Relaxed structures from a DFT study of Ge on C's site at the Frank partial of interstitial type in C (Fd-3m)

They can include metastable forms and reference structures, such as a clean host or a free molecule. Learned potentials proposed many of the starting structures, and made any amorphous part.

The defect in the dipole's cell (C623Ge, charge -1, net moment 1 μB), relaxed in r2SCAN:
624
Lattice="13.1884 -13.3421 0.0001 13.2961 13.3421 0.0001 0 0 10.0687" pbc="T T T"
C 16.674 -8.161 0.005
C 16.702 -6.636 0.031
C 12.282 -6.467 0.007
C 9.331 -6.066 0
C 13.756 -5.969 0.023
C 9.314 -4.502 0.025
C 13.766 -4.432 0.05
C 10.791 -3.917 0.045
C 18.372 2.186 0.035
C 15.319 3.941 0.037
C 12.34 4.424 0.047
C 16.79 4.567 0.008
C 12.348 5.965 0.021
C 13.824 6.473 0.004
C 9.408 6.621 0.032
C 9.435 8.149 0.007
C 18.186 -6.266 0.054
C 18.211 -4.706 0.072
C 19.691 -4.346 0.074
C 15.256 -3.971 0.067
C 19.749 -2.781 0.097
C 15.275 -2.415 0.098
C 10.782 -2.348 0.079
C 7.781 -1.94 0.082
C 16.764 -1.947 0.124
C 12.288 -1.822 0.087
C 12.3 -0.252 0.114
C 13.801 0.254 0.114
C 13.822 1.825 0.084
C 9.321 1.919 0.127
C 10.823 2.387 0.097
C 15.335 2.363 0.073
C 6.37 2.737 0.092
C 10.845 3.951 0.066
C 6.425 4.315 0.073
C 7.901 4.682 0.07
C 7.926 6.242 0.054
C 16.621 -0.357 0.167
C 9.327 0.304 0.191
C 7.851 -0.166 0.294
Ge 18.328 0.309 0.408
C 5.329 -0.9 1.007
C 23.57 -1.255 1.149
C 3.874 -0.721 1.073
C 22.235 -0.71 1.107
C 3.864 0.713 1.095
C 22.214 0.729 1.084
C 20.761 0.919 1.065
C 2.529 1.258 1.145
C 12.991 -12.578 1.16
C 15.846 -10.587 1.206
C 11.582 -10.531 1.191
C 13.004 -10.011 1.205
C 8.639 -8.685 1.217
C 13.011 -8.498 1.233
C 10.091 -8.066 1.23
C 14.472 -8.019 1.249
C 7.139 -6.286 1.238
C 7.118 -4.738 1.242
C 4.119 -3.129 1.189
C 21.955 -3.12 1.233
C 23.446 -2.757 1.21
C 5.548 -2.385 1.181
C 24.904 1.275 1.155
C 20.558 2.429 1.189
C 4.155 3.111 1.225
C 21.985 3.153 1.19
C 19.003 4.808 1.238
C 18.977 6.344 1.235
C 11.633 8.015 1.249
C 16.013 8.09 1.228
C 13.092 8.501 1.233
C 17.472 8.719 1.216
C 13.097 10.016 1.205
C 14.517 10.54 1.19
C 14.487 12.075 1.152
C 13.105 12.584 1.16
C 17.394 -8.733 1.261
C 18.914 -6.864 1.314
C 10.073 -6.534 1.255
C 14.49 -6.499 1.276
C 15.975 -6.069 1.294
C 11.541 -5.967 1.271
C 20.416 -4.956 1.314
C 15.996 -4.524 1.321
C 11.536 -4.421 1.298
C 17.489 -4.108 1.339
C 8.567 -4.03 1.288
C 13.025 -3.905 1.314
C 8.535 -2.415 1.331
C 13.033 -2.348 1.342
C 10.035 -1.832 1.348
C 16.088 1.863 1.339
C 13.077 2.346 1.339
C 17.6 2.582 1.309
C 13.082 3.902 1.31
C 8.622 4.086 1.338
C 17.525 4.126 1.27
C 14.574 4.432 1.293
C 10.111 4.505 1.32
C 5.698 4.927 1.311
C 14.565 5.98 1.268
C 10.133 6.055 1.294
C 11.617 6.493 1.275
C 16.033 6.565 1.25
C 7.2 6.838 1.314
C 8.717 8.719 1.265
C 17.526 -2.519 1.382
C 19.058 -2.157 1.448
C 14.536 -1.859 1.362
C 14.531 -0.274 1.401
C 10.061 -0.236 1.412
C 16.018 0.216 1.423
C 11.557 0.273 1.382
C 11.566 1.846 1.356
C 7.087 2.09 1.422
C 8.585 2.496 1.376
C 7.12 0.433 1.665
C 19.087 -0.571 1.858
C 5.73 -0.066 2.157
C 20.4 0.055 2.231
C 4.634 1.046 2.343
C 13.667 -12.066 2.421
C 3.353 -2.725 2.434
C 3.247 -1.24 2.362
C 21.49 -1.05 2.369
C 1.857 -0.752 2.398
C 24.248 -0.751 2.411
C 1.85 0.755 2.405
C 24.238 0.759 2.403
C 22.848 1.25 2.374
C 22.746 2.74 2.437
C 12.431 12.071 2.423
C 13.708 -10.53 2.458
C 15.152 -10.05 2.471
C 10.861 -10.035 2.456
C 15.19 -8.553 2.502
C 10.835 -8.53 2.483
C 16.674 -8.161 2.523
C 12.283 -7.992 2.498
C 7.876 -6.723 2.497
C 16.702 -6.637 2.549
C 12.281 -6.467 2.524
C 9.331 -6.064 2.518
C 13.756 -5.97 2.54
C 9.314 -4.501 2.543
C 6.381 -4.309 2.489
C 6.322 -2.755 2.477
C 21.252 -2.531 2.492
C 18.389 2.186 2.522
C 4.863 2.516 2.478
C 19.781 2.841 2.468
C 19.755 4.383 2.485
C 16.793 4.557 2.539
C 21.193 5.09 2.483
C 12.349 5.965 2.539
C 16.775 6.107 2.518
C 13.824 6.473 2.522
C 9.408 6.62 2.549
C 18.242 6.772 2.497
C 13.82 7.998 2.497
C 9.436 8.148 2.525
C 18.216 8.302 2.483
C 10.916 8.548 2.503
C 15.268 8.546 2.482
C 10.952 10.049 2.474
C 15.238 10.048 2.454
C 12.393 10.533 2.459
C 18.185 -6.267 2.572
C 18.213 -4.709 2.591
C 13.766 -4.434 2.567
C 19.696 -4.355 2.601
C 15.257 -3.973 2.586
C 10.791 -3.917 2.563
C 19.754 -2.8 2.628
C 15.276 -2.419 2.616
C 10.782 -2.348 2.596
C 7.781 -1.94 2.6
C 12.287 -1.822 2.606
C 12.298 -0.253 2.635
C 13.797 0.251 2.637
C 13.825 1.823 2.601
C 9.321 1.919 2.644
C 10.824 2.387 2.614
C 15.341 2.358 2.587
C 6.37 2.737 2.609
C 15.322 3.937 2.558
C 10.845 3.951 2.583
C 6.425 4.315 2.59
C 12.34 4.424 2.565
C 7.901 4.681 2.588
C 7.927 6.242 2.572
C 16.766 -1.971 2.651
C 16.794 -0.39 2.74
C 9.327 0.304 2.708
C 7.851 -0.166 2.811
C 18.264 -0.133 2.949
C 5.328 -0.9 3.524
C 20.761 0.899 3.541
C 3.874 -0.721 3.59
C 22.248 -0.713 3.63
C 3.864 0.713 3.612
C 22.224 0.728 3.609
C 12.992 -12.578 3.677
C 15.846 -10.587 3.723
C 11.583 -10.531 3.708
C 13.004 -10.011 3.722
C 8.636 -8.691 3.733
C 10.09 -8.067 3.748
C 4.119 -3.129 3.706
C 23.449 -2.758 3.729
C 5.548 -2.385 3.699
C 23.578 -1.257 3.673
C 2.529 1.258 3.662
C 24.907 1.275 3.673
C 20.548 2.408 3.69
C 4.155 3.11 3.742
C 21.98 3.147 3.705
C 16.013 8.09 3.747
C 17.471 8.719 3.734
C 13.097 10.016 3.723
C 14.517 10.541 3.707
C 14.487 12.075 3.67
C 13.106 12.584 3.678
C 17.394 -8.734 3.779
C 13.012 -8.498 3.751
C 14.472 -8.019 3.766
C 18.914 -6.866 3.832
C 10.073 -6.535 3.772
C 14.49 -6.5 3.794
C 7.138 -6.291 3.756
C 15.974 -6.071 3.812
C 11.541 -5.967 3.788
C 20.418 -4.961 3.835
C 7.117 -4.74 3.76
C 15.996 -4.527 3.839
C 11.536 -4.42 3.816
C 8.567 -4.031 3.806
C 13.027 -3.903 3.831
C 21.957 -3.123 3.751
C 8.535 -2.416 3.848
C 16.105 1.837 3.84
C 17.608 2.466 3.802
C 13.083 3.902 3.828
C 17.542 4.079 3.803
C 14.575 4.429 3.811
C 10.111 4.505 3.837
C 19 4.788 3.757
C 5.698 4.926 3.828
C 14.566 5.978 3.786
C 10.134 6.055 3.811
C 18.976 6.335 3.756
C 11.617 6.492 3.793
C 16.034 6.564 3.77
C 7.202 6.835 3.834
C 11.633 8.015 3.766
C 13.092 8.501 3.75
C 8.718 8.716 3.784
C 17.487 -4.118 3.862
C 17.521 -2.542 3.905
C 13.035 -2.347 3.859
C 14.543 -1.857 3.875
C 10.034 -1.833 3.865
C 14.554 -0.278 3.9
C 10.06 -0.236 3.93
C 16.061 0.218 3.928
C 11.556 0.272 3.9
C 11.567 1.845 3.873
C 7.086 2.09 3.939
C 13.079 2.345 3.855
C 8.585 2.495 3.893
C 8.622 4.085 3.855
C 19.03 -2.161 3.979
C 18.971 -0.526 4.231
C 7.12 0.433 4.183
C 5.73 -0.066 4.674
C 20.366 0.056 4.687
C 13.668 -12.066 4.939
C 3.247 -1.239 4.88
C 21.468 -1.053 4.872
C 1.857 -0.752 4.915
C 24.252 -0.752 4.93
C 1.85 0.755 4.923
C 24.242 0.759 4.921
C 4.633 1.046 4.86
C 22.853 1.25 4.888
C 12.433 12.071 4.942
C 13.709 -10.53 4.976
C 15.152 -10.051 4.988
C 10.862 -10.035 4.972
C 15.19 -8.553 5.019
C 10.836 -8.53 5
C 16.674 -8.162 5.04
C 12.284 -7.991 5.015
C 7.87 -6.733 5.014
C 12.283 -6.466 5.041
C 9.329 -6.069 5.035
C 6.38 -4.311 5.006
C 6.321 -2.756 4.994
C 3.353 -2.724 4.951
C 21.246 -2.532 5.004
C 4.863 2.515 4.995
C 22.747 2.739 4.952
C 19.786 2.781 4.985
C 19.732 4.345 5.001
C 21.189 5.071 4.999
C 16.777 6.101 5.032
C 13.824 6.472 5.039
C 18.241 6.768 5.013
C 13.82 7.998 5.014
C 9.436 8.147 5.043
C 18.216 8.301 5
C 10.916 8.547 5.021
C 15.267 8.547 4.999
C 10.953 10.048 4.992
C 15.238 10.048 4.971
C 12.394 10.532 4.977
C 16.702 -6.638 5.066
C 18.186 -6.27 5.09
C 13.759 -5.968 5.057
C 18.212 -4.714 5.11
C 9.312 -4.504 5.06
C 13.769 -4.429 5.085
C 19.693 -4.356 5.118
C 15.264 -3.965 5.103
C 10.79 -3.918 5.08
C 19.745 -2.792 5.144
C 15.285 -2.4 5.134
C 10.782 -2.348 5.113
C 7.78 -1.941 5.117
C 12.289 -1.822 5.121
C 12.303 -0.254 5.147
C 13.811 0.25 5.146
C 13.83 1.821 5.114
C 18.342 1.978 5.083
C 10.824 2.387 5.13
C 15.347 2.351 5.098
C 6.37 2.737 5.127
C 15.325 3.929 5.072
C 10.845 3.951 5.1
C 6.425 4.314 5.108
C 12.34 4.423 5.081
C 16.799 4.54 5.053
C 7.901 4.68 5.105
C 12.349 5.964 5.055
C 7.927 6.239 5.089
C 9.408 6.619 5.067
C 16.786 -1.946 5.166
C 16.781 -0.32 5.233
C 9.326 0.304 5.225
C 9.321 1.919 5.161
C 7.85 -0.166 5.328
C 18.259 0.115 5.349
C 5.329 -0.9 6.042
C 20.768 0.907 6.04
C 3.874 -0.721 6.107
C 22.234 -0.713 6.138
C 3.864 0.713 6.129
C 22.223 0.727 6.114
C 12.992 -12.578 6.195
C 15.846 -10.587 6.24
C 11.583 -10.531 6.225
C 13.005 -10.011 6.239
C 8.636 -8.694 6.25
C 4.119 -3.129 6.223
C 23.446 -2.758 6.245
C 5.548 -2.385 6.215
C 23.57 -1.257 6.185
C 2.529 1.258 6.179
C 24.907 1.275 6.19
C 20.557 2.404 6.209
C 21.984 3.147 6.222
C 17.471 8.719 6.25
C 13.097 10.016 6.24
C 14.517 10.541 6.224
C 14.488 12.075 6.187
C 13.106 12.584 6.195
C 17.394 -8.734 6.296
C 13.012 -8.497 6.268
C 10.091 -8.068 6.264
C 14.473 -8.019 6.283
C 18.914 -6.867 6.349
C 10.072 -6.536 6.289
C 14.491 -6.498 6.311
C 7.136 -6.296 6.272
C 15.975 -6.069 6.329
C 11.542 -5.967 6.305
C 20.416 -4.963 6.349
C 7.116 -4.742 6.276
C 11.536 -4.42 6.332
C 8.566 -4.033 6.322
C 13.028 -3.902 6.348
C 21.954 -3.121 6.266
C 17.585 2.439 6.341
C 4.155 3.11 6.26
C 13.083 3.901 6.343
C 17.544 4.068 6.309
C 14.574 4.428 6.325
C 18.996 4.775 6.27
C 5.698 4.925 6.346
C 14.566 5.977 6.3
C 10.133 6.054 6.328
C 18.975 6.33 6.27
C 11.617 6.492 6.31
C 16.033 6.564 6.283
C 7.201 6.834 6.349
C 11.633 8.015 6.284
C 16.013 8.09 6.262
C 13.092 8.501 6.267
C 8.716 8.717 6.3
C 15.998 -4.522 6.355
C 17.488 -4.112 6.375
C 17.524 -2.522 6.412
C 8.534 -2.417 6.365
C 13.035 -2.346 6.375
C 14.543 -1.853 6.391
C 10.034 -1.833 6.381
C 14.55 -0.276 6.415
C 10.06 -0.236 6.445
C 16.051 0.228 6.448
C 11.556 0.272 6.413
C 11.567 1.845 6.389
C 16.087 1.839 6.373
C 13.079 2.345 6.37
C 8.585 2.495 6.41
C 8.622 4.085 6.373
C 10.111 4.505 6.354
C 19.028 -2.134 6.458
C 7.086 2.09 6.457
C 18.977 -0.447 6.681
C 7.12 0.433 6.7
C 5.73 -0.066 7.191
C 20.366 0.079 7.185
C 3.247 -1.239 7.397
C 21.459 -1.046 7.384
C 1.857 -0.752 7.433
C 24.247 -0.751 7.444
C 1.85 0.755 7.441
C 24.238 0.759 7.436
C 4.634 1.046 7.377
C 22.848 1.25 7.403
C 13.667 -12.066 7.457
C 13.709 -10.529 7.493
C 15.152 -10.051 7.505
C 10.862 -10.035 7.489
C 15.19 -8.553 7.536
C 10.836 -8.53 7.517
C 12.284 -7.991 7.532
C 7.87 -6.732 7.53
C 6.38 -4.311 7.522
C 6.321 -2.755 7.511
C 3.353 -2.724 7.468
C 21.242 -2.529 7.516
C 4.863 2.515 7.512
C 22.748 2.739 7.469
C 19.789 2.787 7.504
C 19.734 4.349 7.517
C 21.19 5.073 7.515
C 16.775 6.104 7.541
C 18.241 6.769 7.526
C 13.82 7.998 7.53
C 18.216 8.301 7.514
C 10.915 8.548 7.538
C 15.267 8.548 7.514
C 10.951 10.048 7.507
C 15.238 10.048 7.487
C 12.392 10.533 7.494
C 12.43 12.071 7.457
C 16.674 -8.162 7.557
C 16.701 -6.637 7.583
C 12.282 -6.466 7.558
C 18.185 -6.268 7.606
C 9.33 -6.069 7.551
C 13.758 -5.967 7.574
C 18.21 -4.711 7.623
C 9.312 -4.504 7.577
C 13.768 -4.428 7.601
C 19.691 -4.352 7.62
C 15.263 -3.965 7.619
C 10.79 -3.918 7.596
C 19.742 -2.791 7.641
C 15.283 -2.401 7.648
C 10.781 -2.348 7.629
C 7.781 -1.941 7.634
C 12.287 -1.822 7.637
C 13.821 1.823 7.633
C 18.34 2.005 7.616
C 10.824 2.387 7.647
C 15.334 2.358 7.622
C 6.37 2.737 7.644
C 15.32 3.934 7.588
C 10.845 3.951 7.617
C 6.425 4.314 7.625
C 12.34 4.423 7.598
C 16.795 4.546 7.56
C 7.901 4.681 7.623
C 12.348 5.964 7.572
C 7.927 6.24 7.606
C 13.823 6.472 7.555
C 9.408 6.62 7.583
C 9.435 8.147 7.559
C 16.784 -1.946 7.679
C 12.297 -0.253 7.66
C 16.774 -0.326 7.744
C 9.327 0.304 7.742
C 13.794 0.251 7.658
C 9.321 1.919 7.678
C 7.851 -0.166 7.845
C 18.261 0.092 7.838
C 5.329 -0.899 8.558
C 3.874 -0.721 8.624
C 3.864 0.713 8.647
C 22.218 0.73 8.633
C 20.761 0.914 8.563
C 12.991 -12.578 8.712
C 11.582 -10.531 8.743
C 4.119 -3.129 8.739
C 5.548 -2.385 8.732
C 23.569 -1.256 8.699
C 22.233 -0.71 8.653
C 2.529 1.258 8.696
C 24.904 1.275 8.707
C 20.56 2.418 8.733
C 21.985 3.15 8.739
C 14.517 10.541 8.741
C 14.487 12.075 8.704
C 13.105 12.584 8.712
C 15.846 -10.587 8.758
C 13.004 -10.011 8.757
C 8.638 -8.69 8.767
C 17.394 -8.733 8.813
C 13.012 -8.498 8.785
C 10.091 -8.067 8.781
C 14.472 -8.019 8.8
C 10.073 -6.535 8.805
C 14.49 -6.499 8.828
C 7.138 -6.291 8.788
C 15.974 -6.07 8.845
C 11.541 -5.967 8.822
C 7.117 -4.74 8.793
C 11.536 -4.421 8.849
C 8.567 -4.031 8.839
C 21.953 -3.12 8.78
C 23.445 -2.757 8.76
C 17.585 2.509 8.848
C 4.155 3.111 8.777
C 17.535 4.097 8.813
C 14.572 4.432 8.843
C 19 4.791 8.784
C 14.564 5.98 8.817
C 10.133 6.055 8.845
C 18.976 6.337 8.784
C 11.617 6.492 8.827
C 16.032 6.567 8.797
C 11.633 8.015 8.801
C 16.012 8.091 8.776
C 13.092 8.501 8.784
C 8.715 8.719 8.815
C 17.471 8.719 8.765
C 13.096 10.016 8.757
C 18.913 -6.864 8.865
C 20.415 -4.955 8.863
C 15.995 -4.525 8.872
C 17.484 -4.112 8.89
C 13.026 -3.903 8.864
C 17.519 -2.531 8.924
C 8.535 -2.416 8.882
C 13.033 -2.348 8.891
C 14.536 -1.855 8.906
C 10.035 -1.833 8.899
C 14.526 -0.272 8.916
C 11.557 0.273 8.932
C 11.566 1.846 8.907
C 16.078 1.852 8.892
C 13.076 2.346 8.889
C 8.585 2.495 8.927
C 13.081 3.902 8.861
C 8.622 4.086 8.89
C 10.111 4.505 8.871
C 5.698 4.927 8.862
C 7.2 6.838 8.865
C 19.035 -2.156 8.951
C 10.061 -0.236 8.963
C 16.006 0.222 8.951
C 7.087 2.09 8.974
C 19.061 -0.618 9.066
C 7.12 0.434 9.217
C 5.73 -0.066 9.708
C 20.36 0.011 9.666
C 3.247 -1.24 9.914
C 21.47 -1.054 9.905
C 1.857 -0.752 9.949
C 4.634 1.047 9.894
C 22.843 1.251 9.923
C 13.667 -12.066 9.973
C 13.708 -10.529 10.01
C 15.152 -10.05 10.022
C 10.861 -10.035 10.006
C 10.836 -8.53 10.034
C 12.283 -7.991 10.049
C 7.874 -6.725 10.048
C 6.381 -4.309 10.039
C 6.322 -2.755 10.028
C 3.353 -2.724 9.985
C 21.248 -2.531 10.035
C 24.246 -0.751 9.96
C 1.85 0.755 9.957
C 24.235 0.76 9.954
C 4.863 2.516 10.029
C 22.746 2.741 9.988
C 19.801 2.846 10.022
C 19.751 4.38 10.035
C 21.194 5.086 10.032
C 18.241 6.774 10.043
C 13.82 7.998 10.047
C 18.216 8.303 10.032
C 15.267 8.547 10.032
C 10.951 10.049 10.024
C 15.238 10.048 10.005
C 12.392 10.533 10.01
C 12.43 12.072 9.974
C 15.19 -8.553 10.053
C 16.772 6.112 10.056
C 10.915 8.548 10.055
